Simulation summary

formula & symmetry & system & method & remark & result \\
\hline
ordered Rb1.5K0.5AgSb & Pm & Ge incorporated on the Sb sublattice (Ge_Sb) (site 2 of 2), site fraction 1/8 & r²SCAN & - & net spin moment of the cell 1 μB; largest spin moment on one atom 0.255 μB \\
BiGaO3 & Pmc21 & (010) face, 17.6 Å thick layer & GGA-PBEsol & - & electron affinity 3.76 eV \\
TiPt2Al & P4/mmm & (110) face, 6.0 Å thick layer & HISS+SOC & doubtful: it includes the strain energy of another functional's geometry & surface energy 1.90 J/m² \\
SrZrPt2 & - & (110) film, about 10 Å thick (on the ordered crystal's own axes) & HSE & - & calculated band gap 0.00 eV \\
Ga8N3As4Sb & P3m1 & Si substituting for As (site 2 of 4), 25% Si & GGA-PBEsol & - & density of states within about 0.4 eV of the Fermi level 0.176 states/eV per atom \\
Hf2Ta2NbC5 & I4/mmm & (110) surface, 9.0 Å film & r2SCAN+D3(BJ)-ATM & - & work function 3.39 eV \\
CsPdO6I & P312 & (11-20) surface, 10.3 Å film & rev-vdW-DF2 & - & electron affinity 5.57 eV \\
CaIrSn3 & I4mm & - & GGA-PBEsol & - & energy of formation -0.42 eV per atom \\
Y2MnIr4Si3 & P-4m2 & Sc incorporated on the Y sublattice (Sc_Y), site fraction 1/8 & r²SCAN & not the ground state & lattice constant a 4.050 Å; lattice constant c 10.19 Å; mean distance from the doped site to its 16 nearest neighbours 3.156 Å; change in volume per atom -0.623 % \\
SnCdHg2S4 & I-4 & - & HSEsol & doubtful: it includes the strain energy of another functional's geometry & energy of mixing from SnHg3S4 and SnCd3S4 in the I-42m structure 0.866 meV/atom \\
PtPd2Cu & Cmcm & (001) surface, 5.7 Å film & GGA-PBEsol & - & work function 5.35 eV \\
stannite CZTS & - & Cr incorporated on the Cu sublattice (Cr_Cu), site fraction 1/8 & r²SCAN & - & lattice constant a 5.424 Å; lattice constant c 10.94 Å; mean distance from the doped site to its 4 nearest neighbours 2.407 Å; change in volume per atom 1.481 % \\
Pt4Ni3Pd3Cu2 & I4/mmm & - & EAM (force field) & - & bulk modulus 181 GPa \\
Rb4CdP2 & R-3m & S substituting for P, 1 in 8 & r²SCAN & - & lattice constant a 5.968 Å; lattice constant c 27.92 Å; mean distance from the doped site to its nearest neighbour 2.488 Å; change in volume per atom 0.841 % \\
Ir2Rh & I41/amd & (001) face, 22.9 Å thick layer & r²SCAN & - & calculated band gap 0.00 eV \\
Y2PtSi3 & P6/mmm & Ti incorporated on the Y sublattice (Ti_Y) (next to 12 Si), site fraction 1/8 & HSE & doubtful & substitution energy 2.35 eV \\